Computed values

Task: estimate the r2SCAN result for monoclinic KAlP₄O₁₂ (space group C2/m, #12) (temperature: 600 K).
Answer: lattice thermal conductivity κ_L in the a direction 1.7 W/m-K and c-axis phonon thermal conductivity k_ph 1.7 W/m-K

Task: estimate the HSE06 result for trigonal BaScCr₂O₈ (space group P3̄m1, #164).
Answer: computed energy gap 0.3 eV

Q: What does r2SCAN shifted to the HSE06 gap give for orthorhombic TlUOsO₆ (space group Imma, #74)?
A: The direct optical absorption coefficient α at λ = 589 nm is 4.3 per μm.

Task: estimate the r2SCAN result for the 193Ir Mössbauer resonance in orthorhombic VRh₂Ir (space group Amm2, #38).
Answer: quadrupole splitting (QS) at the Ir site 1.19 mm/s, principal EFG component V_zz at the Ir site 7.59 ×10²¹ V/m² and Ir quadrupolar asymmetry parameter η_Q 0.30

Q: What does r2SCAN give for orthorhombic Y₃Au₂Ga₃ (space group Cmcm, #63)?
A: The principal EFG component V_zz at the Au site is 21.4 ×10²¹ V/m², the Au quadrupolar asymmetry parameter η_Q is 0.09, the absolute value of eQV_zz/h at the gold nucleus is 283 MHz and the highest Au NQR frequency is 142 MHz.

Q: What does r2SCAN with HSE06 band edges give for a Cu-on-Mg substitution in zincblende MgS (defect formation energy minimized over growth conditions)?
A: The ΔE_f(q = +3) with the Fermi energy at the VBM is 0.88 eV and the ΔE_f(q = +2) with the Fermi energy at the VBM is 0.38 eV.

Task: estimate the r2SCAN with HSE06 band edges result for Al on Ge's site in Ag2MgGeO4 (space group I-4) (in equilibrium with the phases into which the crystal would decompose).
Answer: E_form (E_F at midgap) 1.48 eV

Q: What does HSE06+SOC give for monoclinic AsS₂ (space group P2₁, #4)?
A: The intrinsic Seebeck coefficient at 900 K is -376 μV/K.

Q: What does r2SCAN+rVV10 with HSE06 band edges give for MoSi2N4 on BiTeI?
A: The conduction band discontinuity ΔE_c (positive if higher in MoSi₂N₄) is 1.742 eV.

Task: estimate the r2SCAN+SOC result for Nb2CoPt9 (space group P4/mmm).
Answer: MCA constant 0.55 MJ/m³ and magneto-crystalline anisotropy energy E_MCA 0.63 meV per magnetic atom

Q: What does r2SCAN give for Mg3Ta6O11 (space group P-3m1)?
A: The polaronic electron mass is 2.0 m_0 and the hole polaron effective mass is 3.0 m_0.

Task: estimate the HSE06+SOC result for electrons in PbB4O7 (space group Pmn21).
Answer: thermoelectric power (TEP) at 300 K with doping of 1e+21 per cubic centimetre -14 μV/K

Q: What does r2SCAN+rVV10 give for F-43m InAs(100) on I-42d ZnSnSb2(100), fit 3 (remark: not checked against measurements)?
A: The valence band discontinuity ΔE_v (positive if higher in InAs) is -0.59 eV and the conduction band discontinuity ΔE_c (positive if higher in InAs) is -0.62 eV.

Q: What does DD-RSH-CAM give for Cr in an interstitial position in bixbyite In₂O₃ (space group Ia3̄, #206)?
A: The E_ZPL (electron capture, initial charge +4) is 3.51 eV, the Franck–Condon shift for electron capture at charge +4 is 1.69 eV, the average phonon energy for electron capture in charge state +4 is 68 meV, the lower bound on the HR factor for electron capture at charge +4 is 24.8, the classical electron capture barrier for charge state +4 is 0.50 eV and the peak emission energy E_em for electron capture at charge +4 (if radiative) is 1.83 eV.

Task: estimate the HSE06+SOC result for BaHgS2 (space group Pmc21).
Answer: intrinsic Seebeck coefficient at 900 K with DOS scattering -1078 μV/K

Q: What does r2SCAN+D3 give for Ni2Mo3O8 (space group P63mc) (remark: D3 may have made this false)?
A: The E_f is -1.8 eV per atom.

Q: What does r2SCAN give for monoclinic Rb₂BiF₆ (space group P2₁/c, #14)?
A: The electron DOS mass m_de is 7.5 m_0, the 300 K effective density of conduction-band states N_C is 5.1e+20 cm^-3, the energy distance to the next-lowest conduction band with the same spin orientation is 0.00 eV and the effective density of states at the valence band edge at 300 K is 1.3e+21 cm^-3.

Task: estimate the r2SCAN result for cubic La₁₂Co₆Pd (space group Im3̄, #204).
Answer: Weiss temperature θ_W 153 K

Task: estimate the r2SCAN result for tetragonal Ba₅Si₂As (space group I4/mcm, #140).
Answer: computed energy gap 0.0 eV

Task: estimate the r2SCAN+rVV10 result for Au(AsF6)2 (space group P-1).
Answer: principal EFG component V_zz at the Au site -28.1 ×10²¹ V/m², Au quadrupolar asymmetry parameter η_Q 0.16, absolute value of eQV_zz/h at the gold nucleus 372 MHz and highest Au NQR frequency 187 MHz

Task: estimate the r2SCAN with HSE06 band edges result for a Sb-on-Ge substitution in high-temperature BaGeO₃ (defect formation energy minimized over growth conditions).
Answer: ΔE_f(q = +1) with the Fermi energy at the VBM -1.72 eV, ΔE_f(q = 0) with the Fermi energy at the VBM 1.84 eV and ΔE_f(q = -1) with the Fermi energy at the VBM 5.62 eV

Task: estimate the r2SCAN+SOC result for orthorhombic Co₅RhGa₆ (space group Cmmm, #65).
Answer: MCA constant 0.0095 MJ/m³ and magneto-crystalline anisotropy energy E_MCA 0.0017 meV per magnetic atom

Q: What does r2SCAN+SOC give for tetragonal RaLaMgRuO₆ (space group I4̄, #82)?
A: The orbital moment μ_L of Ru for spins parallel to [1 −0.79 0] is -0.008 μ_B and the orbital moment μ_L of Ru for spins parallel to the c axis is -0.005 μ_B.

Q: What does r2SCAN+rVV10 give for LaMg2Bi2 (space group Cmcm)?
A: The number of interstitial electrons per formula unit is 0.14.